The reaction Al* + 3 F* + H(Me2amd)(g) → Al vacancy + AlF2(Me2amd)(g) + HF(g) (Me2amd = N,N'-dimethylacetamidinate) at a top Al atom (originally bonded to 5 F) on α-AlF3(01-12) at its fivefold site (1.92 nm² cell) was studied in rev-vdW-DF2//r²SCAN+rVV10 (remark: r2SCAN+rVV10 missed its lab check on which materials etch), where its total reaction energy per atom removed equals 4.40 eV. Within r²SCAN+rVV10, the reaction Zr* + 4 F* + 3 H2(g) → Zr vacancy + ZrH3F(g) + 3 HF(g) at a top Zr atom (originally bonded to 6 F) on (100) crystal plane of beta-phase ZrF4, as a surface (simulation cell with a 1.54 nm² cross-section parallel to the surface) (remark: this method missed its lab check on which materials etch) is found to have a total reaction energy per atom removed of 10.55 eV. The reaction Y* + 3 F* + 3 SiCl4(g) → Y vacancy + YCl3(g) + 3 SiFCl3(g) at a top Y atom (originally bonded to 3 O and 3 F) on fluorinated bixbyite Y2O3(111), with 3.1 F per nm² (1.94 nm² cell) was studied in r²SCAN+rVV10 (remark: this method missed its lab check on which materials etch), where its total reaction energy per atom removed equals 7.23 eV. Within r²SCAN+rVV10, the reaction In* + 3 HCl(g) + N2H4(g) → In vacancy holding 3 H + InCl3(N2H4)(g) at a top In atom (originally bonded to 5 O) on adsorbate-free In2O3(111) (bixbyite) (simulation cell with a 1.78 nm² cross-section parallel to the surface) (remark: not checked against measurements; the last uptake includes an O atom's return to its site) is found to have a total reaction energy per atom removed of -2.71 eV.